1. MgSiAs2 [Pna21]: GGA-PBE m_e* 0.12 m0
2. Zn2SSe [R3m], at 2 GPa: GGA-PBEsol m_e* 0.14 m0
3. GeTiO3 [R-3], -1% biaxial strain in the (0001) plane: MS2 m_e* 1.46 m0
4. Al2GaBN4 [Pm, #6]: LAK m_e* 0.34 m0